Calculated properties

Task: estimate the r²SCAN+D3(BJ) result for CdTlF6 (P-1).
Answer: ΔEf -1.82 eV/atom

Task: estimate the r²SCAN+D4+SOC result for CsAcTe2 (P63/mmc).
Answer: ΔEf -1.77 eV/atom

Q: What does r2SCAN give for RbAlSe2 (R-3m)?
A: The ΔEf is -1.15 eV/atom.

Q: What does PET-MAD-S 1.6 (machine-learned potential) give for FrNa4Br5 (Immm)?
A: The ΔEf is -1.84 eV/atom.